1. gas-phase reaction WCl5 + NH3 → WCl4(NH2) + HCl: ωB97M-V//PBE0-D3(BJ) (remark: not checked against measurements; spin-orbit coupling is treated only roughly) reaction enthalpy at 298 K -22.1 kJ mol⁻¹, ΔG (298 K, 1 bar) -21 kJ mol⁻¹, ΔG (500 K, 1 bar) -21 kJ mol⁻¹, ΔG (700 K, 1 bar) -22 kJ mol⁻¹
2. Ta in Im-3m, (6 5 -1) facet, unreconstructed (110) vicinal: r2SCAN+rVV10 on rescaled PBEsol geometries (remark: not checked against measurements; run without spin, though a magnetic state lies lower) specific surface energy 2.98 J/m^2
3. an isolated pair of neutral Ti and Ni atoms, lowest electronic state found, relative to the separate atoms: scalar-relativistic MP2 (remark: not checked against measurements) E_int at R = 0.2 Å 11333.5 eV, E_int at R = 0.25 Å 6891.4 eV, E_int at R = 0.3 Å 4416.9 eV, E_int at R = 0.35 Å 2986.1 eV, E_int at R = 0.4 Å 2113.6 eV, E_int at R = 0.45 Å 1538.3 eV
4. Ta(NMe2)5 adsorbed on bare Ge(100), with buckled dimers (p(2×2)), coverage 0.78 per nm², intact: r2SCAN+rVV10 (remark: partly dissociated, with a bond stretched by over 18%; at best metastable, as a reacted form is lower in r2SCAN+rVV10) sum of the net atomic Bader charges over the adsorbate 0.12 e, shift in the local vacuum level above the surface upon adsorption -1.85 eV